DFT results

r²SCAN run on intermetallic TiNbMo2 (space group C2/m), +1.5% shear strain between [001] and [010] finished: DOS near E_F (about ±0.2 eV) = 1.054 states/eV per atom, Fermi-surface average of v_F = 4.707 10⁵ m/s, E_strain = 0.783 meV per atom, σ_shear = 1.032 GPa
PBE run on ordered AlP0.5As0.5 (space group P3m1), +1.2% shear strain between [1-100] and [0001] (remark: doubtful) finished: average electron effective mass = 0.32 mₑ
LDA run on TaMoN2I2 (space group P-6m2) finished: theoretical electronic band gap = 0.00 eV
PBEsol run on In3O4Cl (space group P4/mmm) finished: lattice parameter along the a axis = 3.837 Å, c lattice constant = 8.354 Å, theoretical density = 5.994 g/cm3, average distance from each atom to its closest neighbor = 2.278 Å
PBE run on 4H-germanium (space group P63/mmc), +2.4% biaxial strain in the (0001) plane, other dimensions held finished: average distance from each atom to its closest neighbor = 2.523 Å, minimum first-shell distance around Ge = 2.509 Å, first-shell Ge bond distance (max.) = 2.542 Å
PBEsol run on tantalum niobium tungsten carbide Ta2NbW2C5 (space group R-3m), +3% biaxial strain in the (0001) plane finished: DOS near E_F (about ±0.2 eV) = 0.403 states/eV per atom, E_strain = 36.33 meV per atom, average in-plane normal stress (+ tensile, − compressive) = 17.16 GPa
PBEsol run on InGa2PBi2 (space group I-4m2) finished: volume = 29.2 Å^3/atom
HSE06@PBE run on BaPbZr2O6 (space group Pmm2), +3% biaxial strain in the (001) plane finished: theoretical direct band gap = 4.595 eV